First-principles data

Y2Fe2Si2C [C2/m], (001) surface, ending in YSi over Fe
functional: r²SCAN
tensile surface stress averaged over directions: 1.0 N/m

ZnZr3(1 0 0) surface [Pm-3n, No. 223], outermost layer half a layer of Zr, subsurface Zr2Zn
functional: r²SCAN
work function: 3.52 eV

thenardite-type cadmium orthosilicate(0 1 0) surface, outermost layer 2 O, subsurface Cd
functional: r²SCAN
calculated gap at face: 1.69 eV

half-Heusler titanium cobalt antimonide [F-43m, No. 216], Se_Sb, in the growth regime where the defect forms most readily
functional: r2SCAN with HSE06 band edges
remark: further charges may be stable
formation energy with Fermi level at valence band top (charge +1): -0.13 eV
formation energy with Fermi level at valence band top (charge 0): 1.25 eV